DFT results

amorphous Ba₀.₃₁Hf₀.₂₈Si₀.₂₁Nb₀.₂O₁.₇₉ by r²SCAN with HSE06's shift (remark: a learned potential made the glass) → computed Tauc gap 4.77 eV, refractive index at 633 nm 1.874
amorphous Zn₀.₆₂In₀.₁₇Ge₀.₁₅Ga₀.₀₆O₁.₂₇ by r²SCAN+rVV10 (remark: a learned potential made the glass) → density 5.667 g/cm³, Young's modulus 92.7 GPa, mean coordination of the cations 4.53, mean bond length 1.991 Å, formation energy -1.68 eV/atom
amorphous Si₀.₈₉B₀.₁₁O₁.₉₄ by r²SCAN+rVV10 (remark: a learned potential made the glass) → density 2.156 g/cm³, Young's modulus 57.4 GPa, mean coordination of the cations 3.90, mean bond length 1.600 Å, formation energy -2.91 eV/atom
amorphous silicon calcium yttrium oxynitride (Si₀.₇₂Ca₀.₁₇Y₀.₁₁O₀.₅₆₂N₀.₈₀₉) by r²SCAN with HSE06's shift (remark: a learned potential made the glass) → computed Tauc gap 4.86 eV, refractive index at 633 nm 1.898
amorphous SnHfOx (Sn:Hf = 77:23) by r²SCAN+rVV10 (remark: a learned potential made the glass) → density 7.275 g/cm³, Young's modulus 132 GPa, mean coordination of the cations 6.03, mean bond length 2.080 Å, formation energy -2.19 eV/atom
amorphous Se₀.₆₈Ge₀.₂₃As₀.₀₉ by r²SCAN with HSE06's shift (remark: a learned potential made the glass) → refractive index at 1550 nm 2.531
amorphous Sb47Te40Se13 by r²SCAN with HSE06's shift (remark: a learned potential made the glass; this method failed a lab check: Tauc gap, between like materials) → computed Tauc gap 0.571 eV
amorphous In₀.₅₄Sn₀.₂₄Hf₀.₁₇Al₀.₀₅O₁.₇ by r²SCAN (remark: a learned potential made the glass) → static dielectric constant 16.0